DFT (PBE) gives Fe on the Ni site in AlNi in No. 123 (biaxial ε∥ = -1% on (001), 6.25% Fe) a mean density of states in a window of roughly ±0.4 eV centred on EF of 0.469 states/eV per atom. DFT (PBEsol) gives a neutral missing Sn atom in SnSi2 in No. 139 (supercell of 27 atoms) (remark: doubtful) a mean density of states in a window of roughly ±0.4 eV centred on EF of 0.499 states/eV per atom.